Simulation summary

DFT (r2SCAN) gives Hf2Ir5Sn (space group Pbam) a unscreened plasma energy of free electrons of 2.57 eV, a least unscreened plasma energy over polarisations of 1.85 eV, a lowest plasmon of 14.32 eV, a sunlight absorbed by an opaque piece of 46 %, a daylight through a 10 nm film of 16 % and a width of hyperbolic range of 0.00 eV.

DFT (r2SCAN) predicts that BaRhPd<sub>2</sub>Ga<sub>4</sub> (space group R-3m) has an absorption of a small sphere in water (400 to 700 nm) of 24 μm²/μm³ and an absorption of a small sphere in water (700 to 1350 nm) of 5.6 μm²/μm³.

DFT (r2SCAN) gives Li2La2Si3 (space group Cmcm) a shear modulus of 48.4 GPa, a Young's modulus of 116 GPa, a Poisson ratio of 0.20, a density of 4.23 g/cm³, a hydrostatic bulk modulus of 65.4 GPa and a universal anisotropy index of 0.27.

r2SCAN+rVV10 gives Ba<sub>2</sub>SrPd<sub>4</sub>Sb<sub>3</sub> (space group P-4m2) an interband ε2 (0.5 eV) of 37, an interband ε2 (0.75 eV) of 20, an interband ε2 (1 eV) of 15, an interband ε2 (1.25 eV) of 13, an interband ε2 (1.5 eV) of 16 and an interband ε2 (2 eV) of 9.3.

r2SCAN+rVV10 predicts that Rb3MgCd2Cl9 (space group P-3m1) has an energy of formation of -2.0 eV per atom.

DFT (r2SCAN) predicts that KBeP<sub>3</sub>O<sub>9</sub> (space group P2<sub>1</sub>2<sub>1</sub>2<sub>1</sub>) has a mean Bader charge (K) of 0.91 e, a mean Bader charge (Be) of 1.78 e, a mean Bader charge (P) of 3.88 e and a mean Bader charge (O) of -1.59 e.

DFT (r2SCAN) gives Y<sub>2</sub>Cu<sub>2</sub>SnSi (space group P-6m2) a states at the Fermi level per eV per atom of its element (Y 4d) of 0.66, a states at the Fermi level per eV per atom of its element (Cu 3d) of 0.082, a states at the Fermi level per eV per atom of its element (Sn 5s) of 0.007, a states at the Fermi level per eV per atom of its element (Sn 5p) of 0.19 and a states at the Fermi level per eV per atom of its element (Si 3p) of 0.14.

r2SCAN shifted to the HSE06 gap predicts that SrCa<sub>2</sub>TeO<sub>6</sub> (space group R-3) has an onset of direct absorption at 1 per μm of 5.82 eV, a calculated onset above band gap of 0.61 eV, an onset of direct absorption at 10 per μm of 6.11 eV, a direct absorption at 589 nm of 0.00 per μm and an efficiency of an ideal solar cell 0.5 μm thick by direct absorption of 0.0 %.

DFT (r2SCAN) gives MnPd<sub>8</sub>Pt<sub>2</sub> (space group C2/m) a site moments (Mn) of 4.19 μB and a site moments (Pt) of 0.29 μB.

hybrid DFT (HSE06) predicts that KMn<sub>2</sub>O<sub>4</sub> (space group P-1) has a calculated least direct gap of 2.22 eV.

DFT (r2SCAN) predicts that Sc3MnC4 (space group Immm) has a volume of 11 Å³ per atom.

r2SCAN+rVV10 gives Ba<sub>6</sub>Ag<sub>2</sub>Al (space group Fmmm) a plasma frequency of 2.55 eV, a rms Fermi velocity of 3.40 ×10⁵ m/s, a resistivity times mean free path of 27.4 ×10⁻¹⁶ Ω m², a lowest plasma frequency of 2.41 eV, a highest plasma frequency of 2.77 eV and a resistivity times mean free path along best axis of 23.5 ×10⁻¹⁶ Ω m².

DFT (r2SCAN) predicts that Ba<sub>8</sub>PdAgAu<sub>2</sub> (space group P2/m) has a mean Bader charge (Ba) of 0.91 e, a mean Bader charge (Pd) of -1.87 e, a mean Bader charge (Ag) of -1.66 e and a mean Bader charge (Au) of -1.86 e.

DFT (r2SCAN) predicts that LaMg3Ni8 (space group R3m) has a resistivity times mean free path along worst axis of 31.6 ×10⁻¹⁶ Ω m² and a spin polarisation of current of 15 %.

r2SCAN+U predicts that Na<sub>3</sub>Cr(CO<sub>3</sub>)(PO<sub>4</sub>) (space group P2<sub>1</sub>/m) has an electron density of states mass of 9.5 m_e, an effective density of conduction states at 300 K of 7.4e+20 per cm³, a distance to the next conduction band of its spin of 0.14 eV, a hole density of states mass of 21 m_e, an effective density of valence states at 300 K of 2.4e+21 per cm³ and a distance to the next valence band of its spin of 0.02 eV.

DFT (r2SCAN) predicts that Ca<sub>3</sub>Y<sub>4</sub>S<sub>8</sub> (space group C2/m) has a permittivity at 633 nm (ε1) of 2.0 and a permittivity at 633 nm (ε2) of 0.58.

DFT (r2SCAN) predicts that Sr2MgAg16 (space group R3m) has a mean Bader basin volume (Sr) of 20.0 Å³, a mean Bader basin volume (Mg) of 7.7 Å³ and a mean Bader basin volume (Ag) of 20.9 Å³.

r2SCAN+rVV10 predicts that K<sub>4</sub>Np<sub>3</sub>PuS<sub>8</sub> (space group R-3m) has an electrons per atom (filled shells, K 3p) of 6.0, a band centre from the valence band top (filled shells, K 3p) of -14.63 eV, an electrons per atom (filled shells, Np 6d) of 1.9, an electrons per atom (filled shells, Np 5f) of 4.2, a band centre from the valence band top (filled shells, Np 5f) of -0.74 eV and an electrons per atom (filled shells, Pu 6d) of 2.0.

r2SCAN+U gives NiSO4·H2O (space group C2/c) an elastic constant (C44) of 36.0 GPa, an elastic constant (C55) of 46.4 GPa, an elastic constant (C66) of 25.6 GPa, an elastic constant (C15) of -30.4 GPa, an elastic constant (C25) of -8.6 GPa and an elastic constant (C35) of -7.9 GPa.

DFT (r2SCAN) gives GaAlN<sub>2</sub> (space group P3m1) a mean Bader basin volume (Ga) of 9.0 Å³, a mean Bader basin volume (Al) of 3.9 Å³ and a mean Bader basin volume (N) of 15.4 Å³.

DFT (r2SCAN) gives Pd<sub>8</sub>GaGe<sub>2</sub> (space group C2/m) a field gradient Vzz (Ga) of 3.96 ×10²¹ V/m², a field gradient's asymmetry (Ga) of 0.53, a quadrupole coupling size (Ga) of 16.4 MHz, a highest NQR line (Ga) of 8.56 MHz, a field gradient Vzz (Ge) of -2.27 ×10²¹ V/m² and a field gradient's asymmetry (Ge) of 0.54.

DFT (r2SCAN) predicts that NaCd<sub>2</sub>AlO<sub>4</sub> (space group I-42m) has a hole mass (in the ab plane) of 2.1 m_e and a hole mass (along c) of 1.5 m_e.

DFT (r2SCAN) predicts that PrCdSbO (space group P4/nmm) has a mean electron mass of 1.20 electron masses.

DFT (r2SCAN) gives CrCo<sub>14</sub>Ni (space group P4/mmm) a site moments (Cr) of -2.81 μB and a site moments (Ni) of 0.80 μB.

DFT (r2SCAN) predicts that Mn<sub>2</sub>ZnGa<sub>2</sub> (space group C2/m) has an elastic constant (C11) of 138 GPa, an elastic constant (C12) of 47.7 GPa, an elastic constant (C13) of 44.8 GPa, an elastic constant (C22) of 126 GPa, an elastic constant (C23) of 40.3 GPa and an elastic constant (C33) of 144 GPa.

DFT (r2SCAN) predicts that Ba2RuCuGa6 (space group R-3m) has an electrons per atom (filled shells, Ga 4s) of 1.2, a band centre from the Fermi level (filled shells, Ga 4s) of -6.41 eV, an electrons per atom (filled shells, Ga 4p) of 2.3 and a band centre from the Fermi level (filled shells, Ga 4p) of -3.11 eV.

hybrid DFT (HSE06) predicts that PtAu<sub>2</sub> (space group R-3m) has a calculated band gap of 0.0 eV.

r2SCAN+rVV10 gives Pb4SnTeS4 (space group R3m) a mean electron mass of 0.18 electron masses.

DFT (r2SCAN) gives HgPdF<sub>5</sub> (space group C2/c) an electron mass (at 11° from the normal to the bc plane) of 1.0 m_e, an electron mass (along b) of 1.8 m_e and an electron mass (at 11° from c) of 4.1 m_e.

DFT (r2SCAN) gives CeNi<sub>5</sub>Sn (space group P6<sub>3</sub>/mmc) an energy of formation of -0.3 eV per atom.

r2SCAN+rVV10 predicts that SrMgSb<sub>2</sub> (space group P4/nmm) has a width of hyperbolic range of 1.38 eV and a mean interband ε2 from 800 to 2500 nm of 5.0.

DFT (r2SCAN) predicts that Ti<sub>10</sub>Ga<sub>3</sub>As<sub>3</sub> (space group P-62m) has an interband ε2 (3 eV) of 11 and an interband ε2 (5 eV) of 11.